Fe9PdPt2 (P4/mmm), -1% uniaxial strain along [001] by TM -> electronic DOS in a window of about ±0.4 eV centered on the Fermi energy 1.019 states/eV per atom, degree of spin polarisation around E_F -55.05 %, maximum site-projected spin moment 2.704 μ_B
KNaBeGeCl6 (R3), +2% biaxial strain in the (0001) plane by PBEsol (remark: doubtful) -> average electron effective mass 1.25 m0
MnMgCl4 (P2/m) by r2SCAN+rVV10 -> density 2.762 g/cm³, average nearest-neighbor distance 2.503 Å, unit-cell parameter a 5.801 Å, lattice parameter b 3.636 Å, lattice constant c 6.302 Å, conventional-cell β 90.08 degrees
AuZrSb (Pnma) by MS-B86bl -> electronic DOS in a window of about ±0.4 eV centered on the Fermi energy 0.425 states/eV per atom
Sc5Co4Ga (P4/mmm) by LDA -> electronic DOS in a window of about ±0.2 eV centered on the Fermi energy 0.577 states/eV per atom, maximum site-projected spin moment 0.000 μ_B
Mn3Cu3Se8 (R-3m), spins up-up-down by r²SCAN -> maximum site-projected spin moment 3.522 μ_B
Hf8Ta (I4/mmm) by PBEsol -> enthalpy of formation 0.11 eV/atom
TiNa2N2 (P-3m1), on the lattice of Cu2TiN2 by HISS (remark: doubtful: the result may have an error that comes from the set-up or the analysis) -> elastic tensor component C44 64.35 GPa
Fe4Mo3NbTi4 (P2/m), at 16 GPa by LDA -> electronic DOS in a window of about ±0.4 eV centered on the Fermi energy 1.040 states/eV per atom
Co3AlSc2 (R-3m), on the lattice of Sc2FeCo3 by PBEsol+SOC -> calculated VBM–CBM gap 0.00 eV
Pb2Co (C2/m) by HSE03 (remark: doubtful: it relaxed to a cell whose proportions differ from the given one's by over 8%) -> calculated VBM–CBM gap 0.00 eV
AlCo4Ti5 (P4/mmm) by LDA (remark: doubtful: it relaxed to a cell whose proportions differ from the given one's by over 8%) -> bulk modulus K 176 GPa